Simulation summary

[transition-state theory with Eckart tunneling on ωB97M-V//ωB97X-D3(BJ)] abstraction reaction Si(CH3)4 + CH3 → Si(CH2)(CH3)3 + CH4 in the gas phase: log10 of the reaction probability per collision (100 °C, high-pressure limit) = -9.0, log10 of the reaction probability per collision (200 °C, high-pressure limit) = -7.9, log10 of the reaction probability per collision (300 °C, high-pressure limit) = -7.1, log10 of the reaction probability per collision (400 °C, high-pressure limit) = -6.5
[transition-state theory with Eckart tunneling on ωB97M-V//ωB97X-D3(BJ)] gas-phase abstraction Cu(hfac)(cod) + H → Cu(cyclo[CH2CH2CHCHCH2CHCHCH])(hfac) + H2, cod: 1,5-cyclooctadiene, hfac: hexafluoroacetylacetonate (remark: not checked against measurements): log10 of the reaction probability per collision (100 °C, high-pressure limit) = -4.8, log10 of the reaction probability per collision (200 °C, high-pressure limit) = -4.3, log10 of the reaction probability per collision (300 °C, high-pressure limit) = -3.9, log10 of the reaction probability per collision (400 °C, high-pressure limit) = -3.7
[transition-state theory with Eckart tunneling on ωB97M-V//ωB97X-D3(BJ)] homogeneous gas reaction in which MoOF4 and SiCl4 swap ligands to yield MoOClF3 and SiCl3F (remark: not checked against measurements; part of the path wasn't followed, so the barrier may be higher): log10 of the reaction probability per collision (100 °C, high-pressure limit) = -15.4, log10 of the reaction probability per collision (200 °C, high-pressure limit) = -13.3, log10 of the reaction probability per collision (300 °C, high-pressure limit) = -11.9, log10 of the reaction probability per collision (400 °C, high-pressure limit) = -10.9
[transition-state theory with Eckart tunneling on ωB97M-V//ωB97X-D3(BJ)] gas-phase ligand exchange GeH4 + Al(N(CH3)2)3 → GeH3N(CH3)2 + AlH(N(CH3)2)2 (remark: not checked against measurements): log10 of the reaction probability per collision (100 °C, high-pressure limit) = -12.2, log10 of the reaction probability per collision (200 °C, high-pressure limit) = -10.5, log10 of the reaction probability per collision (300 °C, high-pressure limit) = -9.4, log10 of the reaction probability per collision (400 °C, high-pressure limit) = -8.7
[transition-state theory with Eckart tunneling on ωB97M-V//ωB97X-D3(BJ)] gas-phase oxidative addition CuCp + CH3CH2I → Cu(C2H5)CpI (remark: this method missed its lab check on rates; overstated, as the saddle lies below the reactants; may be far slower at low pressure; backside and radical paths weren't searched): log10 of the reaction probability per collision (100 °C, high-pressure limit) = -1.4, log10 of the reaction probability per collision (200 °C, high-pressure limit) = -2.0, log10 of the reaction probability per collision (300 °C, high-pressure limit) = -2.5, log10 of the reaction probability per collision (400 °C, high-pressure limit) = -2.8
[transition-state theory with Eckart tunneling on ωB97M-V//ωB97X-D3(BJ)] gas-phase ligand exchange MoO2(acac)2 + BCl3 → MoO2(acac)Cl + BCl2OC(CH3)(CHC(CH3)(O)), acac: acetylacetonate (remark: not checked against measurements; part of the path wasn't followed, so the barrier may be higher): log10 of the reaction probability per collision (100 °C, high-pressure limit) = -9.2, log10 of the reaction probability per collision (200 °C, high-pressure limit) = -8.6, log10 of the reaction probability per collision (300 °C, high-pressure limit) = -8.1, log10 of the reaction probability per collision (400 °C, high-pressure limit) = -7.8
[transition-state theory with Eckart tunneling on ωB97M-V//ωB97X-D3(BJ)] gas-phase ligand exchange Ir(EtCp)(CO)2 + Al(CH3)3 → Ir(CH3)(CO)2 + Al(EtCp)(CH3)2 (remark: not checked against measurements): log10 of the reaction probability per collision (100 °C, high-pressure limit) = -23.3, log10 of the reaction probability per collision (200 °C, high-pressure limit) = -19.1, log10 of the reaction probability per collision (300 °C, high-pressure limit) = -16.9, log10 of the reaction probability per collision (400 °C, high-pressure limit) = -15.3
[transition-state theory with Eckart tunneling on ωB97M-V//ωB97X-D3(BJ)] gas-phase abstraction Rh(MeCp)(chd) + O → Rh(cyclo[CH2CHCHCHCHCH])(MeCp) + OH, chd: 1,3-cyclohexadiene (remark: not checked against measurements; in ωB97M-V at 300 °C it's limited by collisions, so only an upper bound; overstated, as the saddle lies below the reactants; the pair may be trapped as a complex): log10 of the reaction probability per collision (100 °C, high-pressure limit) = 0.0, log10 of the reaction probability per collision (200 °C, high-pressure limit) = 0.0, log10 of the reaction probability per collision (300 °C, high-pressure limit) = 0.0, log10 of the reaction probability per collision (400 °C, high-pressure limit) = 0.0
[transition-state theory with Eckart tunneling on ωB97M-V//ωB97X-D3(BJ)] protonolysis reaction Ta(CH3O)2Br3(g) + CH3OH(g) → Ta(CH3O)3Br2(g) + HBr(g) (remark: this method missed its lab check on rates): log10 of the reaction probability per collision (100 °C, high-pressure limit) = -4.8, log10 of the reaction probability per collision (200 °C, high-pressure limit) = -5.0, log10 of the reaction probability per collision (300 °C, high-pressure limit) = -5.0, log10 of the reaction probability per collision (400 °C, high-pressure limit) = -5.1
[transition-state theory with Eckart tunneling on ωB97M-V//ωB97X-D3(BJ)] gas-phase silyl group transfer between ZrCl4 and Si2Cl6 producing Zr(SiCl3)Cl3 and SiCl4 (remark: not checked against measurements): log10 of the reaction probability per collision (100 °C, high-pressure limit) = -30.6, log10 of the reaction probability per collision (200 °C, high-pressure limit) = -25.3, log10 of the reaction probability per collision (300 °C, high-pressure limit) = -21.9, log10 of the reaction probability per collision (400 °C, high-pressure limit) = -19.4
[transition-state theory with Eckart tunneling on ωB97M-V//ωB97X-D3(BJ)] gas-phase reaction Ru(C2H5)Cp(CO)2 + C6H5OH → Ru(OC6H5)Cp(CO)2 + C2H6, second reactant: a molecular model of a phenolic hydroxyl; surface modeled: an oxidised carbon mask, or a resist (remark: not checked against measurements): log10 of the reaction probability per collision (100 °C, high-pressure limit) = -25.1, log10 of the reaction probability per collision (200 °C, high-pressure limit) = -21.3, log10 of the reaction probability per collision (300 °C, high-pressure limit) = -18.7, log10 of the reaction probability per collision (400 °C, high-pressure limit) = -16.9
[transition-state theory with Eckart tunneling on ωB97M-V//ωB97X-D3(BJ)] gas-phase oxidative addition of CH3OH to Ru(CH2CHCHCH2)(CO)2 to form RuH(CH2CHCHCH2)(CH3O)(CO)2 (remark: this method missed its lab check on rates; part of the path wasn't followed, so the barrier may be higher; may be far slower at low pressure): log10 of the reaction probability per collision (100 °C, high-pressure limit) = -17.4, log10 of the reaction probability per collision (200 °C, high-pressure limit) = -15.0, log10 of the reaction probability per collision (300 °C, high-pressure limit) = -13.4, log10 of the reaction probability per collision (400 °C, high-pressure limit) = -12.2
[transition-state theory with Eckart tunneling on ωB97M-V//ωB97X-D3(BJ)] O + Ga(C2H5)3 → OH + Ga(CH3CH)(C2H5)2 (abstraction, gas phase) (remark: in ωB97M-V at 300 °C it's limited by collisions, so only an upper bound; overstated, as the saddle lies below the reactants; the pair may be trapped as a complex): log10 of the reaction probability per collision (100 °C, high-pressure limit) = 0.0, log10 of the reaction probability per collision (200 °C, high-pressure limit) = 0.0, log10 of the reaction probability per collision (300 °C, high-pressure limit) = 0.0, log10 of the reaction probability per collision (400 °C, high-pressure limit) = 0.0
[transition-state theory with Eckart tunneling on ωB97M-V//ωB97X-D3(BJ)] protolytic ligand exchange Sb(N(CH3)2)3 + N2H4 → Sb(N(CH3)2)2(NH2NH) + HN(CH3)2 in the gas phase (remark: this method missed its lab check on rates; part of the path wasn't followed, so the barrier may be higher): log10 of the reaction probability per collision (100 °C, high-pressure limit) = -14.7, log10 of the reaction probability per collision (200 °C, high-pressure limit) = -12.8, log10 of the reaction probability per collision (300 °C, high-pressure limit) = -11.6, log10 of the reaction probability per collision (400 °C, high-pressure limit) = -10.6
[transition-state theory with Eckart tunneling on ωB97M-V//ωB97X-D3(BJ)] gas-phase reaction between Pt(CH3)2(CO)2 and SiCl2 yielding the insertion product Pt(SiCl2CH3)(CH3)(CO)2 (remark: this method missed its lab check on rates; overstated, as the saddle lies below the reactants; may be far slower at low pressure): log10 of the reaction probability per collision (100 °C, high-pressure limit) = -5.8, log10 of the reaction probability per collision (200 °C, high-pressure limit) = -5.9, log10 of the reaction probability per collision (300 °C, high-pressure limit) = -5.9, log10 of the reaction probability per collision (400 °C, high-pressure limit) = -5.9
[transition-state theory with Eckart tunneling on ωB97M-V//ωB97X-D3(BJ)] the gas-phase silylation RuF5 + SiHCl3 → Ru(SiCl3)F4 + HF (remark: not checked against measurements; a far lower saddle may exist): log10 of the reaction probability per collision (100 °C, high-pressure limit) = -15.0, log10 of the reaction probability per collision (200 °C, high-pressure limit) = -13.1, log10 of the reaction probability per collision (300 °C, high-pressure limit) = -11.8, log10 of the reaction probability per collision (400 °C, high-pressure limit) = -10.8
[transition-state theory with Eckart tunneling on ωB97M-V//ωB97X-D3(BJ)] the gas-phase protolysis Ti(CH3O)2Cl2 + CH3OH → Ti(CH3O)3Cl + HCl (remark: this method missed its lab check on rates): log10 of the reaction probability per collision (100 °C, high-pressure limit) = -7.0, log10 of the reaction probability per collision (200 °C, high-pressure limit) = -6.7, log10 of the reaction probability per collision (300 °C, high-pressure limit) = -6.4, log10 of the reaction probability per collision (400 °C, high-pressure limit) = -6.2
[transition-state theory with Eckart tunneling on ωB97M-V//ωB97X-D3(BJ)] gas-phase protolysis Ni(CH2CHCH2)Cp + CH3CH2OH → Ni(CH3CH2O)Cp + CH3CHCH2 (remark: this method missed its lab check on rates; needs a change of spin, so may be far slower; another path, which needs no crossing of spins, may set the rate): log10 of the reaction probability per collision (100 °C, triplet path, high-pressure limit) = -12.4, log10 of the reaction probability per collision (200 °C, triplet path, high-pressure limit) = -10.9, log10 of the reaction probability per collision (300 °C, triplet path, high-pressure limit) = -9.9, log10 of the reaction probability per collision (400 °C, triplet path, high-pressure limit) = -9.1
[transition-state theory with Eckart tunneling on ωB97M-V//ωB97X-D3(BJ)] gas-phase oxidative addition of CH3OH at Ir(hfac)(CO)2 to form IrH(CH3O)(hfac)(CO)2, hfac: hexafluoroacetylacetonate (remark: this method missed its lab check on rates; may be far slower at low pressure): log10 of the reaction probability per collision (100 °C, high-pressure limit) = -26.2, log10 of the reaction probability per collision (200 °C, high-pressure limit) = -21.9, log10 of the reaction probability per collision (300 °C, high-pressure limit) = -19.0, log10 of the reaction probability per collision (400 °C, high-pressure limit) = -16.9
[transition-state theory with Eckart tunneling on ωB97M-V//ωB97X-D3(BJ)] homogeneous gas reaction in which YCl3 and SiH2Cl2 swap ligands to yield YHCl2 and SiHCl3 (remark: not checked against measurements; in ωB97M-V at 300 °C it's limited by the products' separation, so only an upper bound): log10 of the reaction probability per collision (100 °C, high-pressure limit) = -18.2, log10 of the reaction probability per collision (200 °C, high-pressure limit) = -14.2, log10 of the reaction probability per collision (300 °C, high-pressure limit) = -11.6, log10 of the reaction probability per collision (400 °C, high-pressure limit) = -9.7
[transition-state theory with Eckart tunneling on ωB97M-V//ωB97X-D3(BJ)] gas-phase ligand exchange Ru(CH3)Cp(CO)2 + GeH4 → RuHCp(CO)2 + GeH3CH3 (remark: not checked against measurements; part of the path wasn't followed, so the barrier may be higher; a far lower saddle may exist): log10 of the reaction probability per collision (100 °C, high-pressure limit) = -31.8, log10 of the reaction probability per collision (200 °C, high-pressure limit) = -26.0, log10 of the reaction probability per collision (300 °C, high-pressure limit) = -22.2, log10 of the reaction probability per collision (400 °C, high-pressure limit) = -19.5
[transition-state theory with Eckart tunneling on ωB97M-V//ωB97X-D3(BJ)] the gas-phase protolysis ZnH(C2H5) + H2 → ZnH2 + C2H6 (remark: this method missed its lab check on rates): log10 of the reaction probability per collision (100 °C, high-pressure limit) = -25.1, log10 of the reaction probability per collision (200 °C, high-pressure limit) = -20.7, log10 of the reaction probability per collision (300 °C, high-pressure limit) = -17.6, log10 of the reaction probability per collision (400 °C, high-pressure limit) = -15.5
[transition-state theory with Eckart tunneling on ωB97M-V//ωB97X-D3(BJ)] the gas-phase protolysis RhClF5 + HCl → RhCl2F4 + HF (remark: this method missed its lab check on rates; in ωB97M-V at 300 °C it's limited by collisions, so only an upper bound; overstated, as the saddle lies below the reactants; another path may be far faster): log10 of the reaction probability per collision (100 °C, high-pressure limit) = 0.0, log10 of the reaction probability per collision (200 °C, high-pressure limit) = -0.1, log10 of the reaction probability per collision (300 °C, high-pressure limit) = -0.2, log10 of the reaction probability per collision (400 °C, high-pressure limit) = -0.5
[transition-state theory with Eckart tunneling on ωB97M-V//ωB97X-D3(BJ)] gas-phase oxidative addition of HF to Ru(CO)3 to form RuHF(CO)3 (remark: this method missed its lab check on rates; overstated, as the saddle lies below the reactants; may be far slower at low pressure): log10 of the reaction probability per collision (100 °C, high-pressure limit) = -2.2, log10 of the reaction probability per collision (200 °C, high-pressure limit) = -2.6, log10 of the reaction probability per collision (300 °C, high-pressure limit) = -2.9, log10 of the reaction probability per collision (400 °C, high-pressure limit) = -3.0
[transition-state theory with Eckart tunneling on ωB97M-V//ωB97X-D3(BJ)] the gas-phase ligand exchange Mo((CH3)3CN)2(N(CH3)2)2 + SiH(CH3)3 → MoH((CH3)3CN)2(N(CH3)2) + Si(CH3)3(N(CH3)2) (remark: not checked against measurements): log10 of the reaction probability per collision (100 °C, high-pressure limit) = -17.4, log10 of the reaction probability per collision (200 °C, high-pressure limit) = -15.5, log10 of the reaction probability per collision (300 °C, high-pressure limit) = -14.2, log10 of the reaction probability per collision (400 °C, high-pressure limit) = -13.2
[transition-state theory with Eckart tunneling on ωB97M-V//ωB97X-D3(BJ)] the gas-phase oxidative addition Rh(acac)(CO) + HF → RhH(acac)F(CO), acac: acetylacetonate (remark: this method missed its lab check on rates; may be far slower at low pressure): log10 of the reaction probability per collision (100 °C, high-pressure limit) = -6.5, log10 of the reaction probability per collision (200 °C, high-pressure limit) = -6.0, log10 of the reaction probability per collision (300 °C, high-pressure limit) = -5.7, log10 of the reaction probability per collision (400 °C, high-pressure limit) = -5.4
[transition-state theory with Eckart tunneling on ωB97M-V//ωB97X-D3(BJ)] gas-phase abstraction reaction between Rh(Me-amd)(CO)2 and oxygen atoms producing Rh(CH3NC(CH3)NCH2)(CO)2 plus OH, Me-amd: N,N'-dimethylacetamidinate (remark: not checked against measurements; in ωB97M-V at 300 °C it's limited by collisions, so only an upper bound; overstated, as the saddle lies below the reactants; the pair may be trapped as a complex): log10 of the reaction probability per collision (100 °C, high-pressure limit) = 0.0, log10 of the reaction probability per collision (200 °C, high-pressure limit) = -0.1, log10 of the reaction probability per collision (300 °C, high-pressure limit) = -0.2, log10 of the reaction probability per collision (400 °C, high-pressure limit) = -0.5
[transition-state theory with Eckart tunneling on ωB97M-V//ωB97X-D3(BJ)] the gas-phase protolysis Rh(EtCp)(CO)2 + PH3 → Rh(PH2)(CO)2 + EtCpH, EtCpH: 1-ethylcyclopentadiene (remark: this method missed its lab check on rates): log10 of the reaction probability per collision (100 °C, high-pressure limit) = -19.2, log10 of the reaction probability per collision (200 °C, high-pressure limit) = -16.1, log10 of the reaction probability per collision (300 °C, high-pressure limit) = -14.1, log10 of the reaction probability per collision (400 °C, high-pressure limit) = -12.7
[transition-state theory with Eckart tunneling on ωB97M-V//ωB97X-D3(BJ)] gas-phase protolysis Hf(N(CH3)2)3Cp + N2H4 → Hf(N(CH3)2)2(NH2NH)Cp + HN(CH3)2 (remark: this method missed its lab check on rates): log10 of the reaction probability per collision (100 °C, high-pressure limit) = -9.3, log10 of the reaction probability per collision (200 °C, high-pressure limit) = -8.8, log10 of the reaction probability per collision (300 °C, high-pressure limit) = -8.4, log10 of the reaction probability per collision (400 °C, high-pressure limit) = -8.2
[transition-state theory with Eckart tunneling on ωB97M-V//ωB97X-D3(BJ)] homogeneous gas reaction in which WH2F4 and SiH4 swap ligands to yield WH3F3 and SiH3F (remark: not checked against measurements; a structure keeps a stray imaginary mode): log10 of the reaction probability per collision (100 °C, high-pressure limit) = -6.2, log10 of the reaction probability per collision (200 °C, high-pressure limit) = -5.7, log10 of the reaction probability per collision (300 °C, high-pressure limit) = -5.4, log10 of the reaction probability per collision (400 °C, high-pressure limit) = -5.2
[transition-state theory with Eckart tunneling on ωB97M-V//ωB97X-D3(BJ)] gas-phase insertion TiCpCl3 + SiF2 → Ti(SiClF2)CpCl2 (remark: this method missed its lab check on rates; overstated, as the saddle lies below the reactants; may be far slower at low pressure): log10 of the reaction probability per collision (100 °C, high-pressure limit) = -7.0, log10 of the reaction probability per collision (200 °C, high-pressure limit) = -6.9, log10 of the reaction probability per collision (300 °C, high-pressure limit) = -6.8, log10 of the reaction probability per collision (400 °C, high-pressure limit) = -6.7
[transition-state theory with Eckart tunneling on ωB97M-V//ωB97X-D3(BJ)] gas-phase ligand exchange via proton transfer ZrCl4 + (CH3)3CNH2 → Zr((CH3)3CNH)Cl3 + HCl (remark: this method missed its lab check on rates): log10 of the reaction probability per collision (100 °C, high-pressure limit) = -11.8, log10 of the reaction probability per collision (200 °C, high-pressure limit) = -10.3, log10 of the reaction probability per collision (300 °C, high-pressure limit) = -9.3, log10 of the reaction probability per collision (400 °C, high-pressure limit) = -8.6